HSE06 predicts that BaCa<sub>2</sub>SrNb<sub>2</sub>O<sub>9</sub> [P-3m1, no. 164] has a calculated band gap of 4.64 eV.

PBEsol predicts that Cd<sub>3</sub>Hg<sub>3</sub>S<sub>4</sub>Te<sub>2</sub> [P3m1, no. 156] has a calculated band gap of 0.00 eV.

EV93 predicts that KZn2AlO4 [#121] has a calculated band gap of 2.36 eV.

r²SCAN gives BeZnSTe [R3m, no. 160] (+1.6% uniaxial strain along [0001]) a calculated band gap of 1.20 eV.

r²SCAN gives Si<sub>2</sub>Sb<sub>2</sub>Te<sub>3</sub>Se<sub>3</sub> [P1, no. 1] a calculated band gap of 0.82 eV.

DD-r2SCANH+SOC gives YLuTi2N2O4 [C2] a calculated band gap of 2.74 eV.

r2SCAN+rVV10 gives V3W [Cmcm] a calculated band gap of 0.00 eV.

AM05 predicts that La2Pt3Si [Pmm2] has a calculated band gap of 0.00 eV.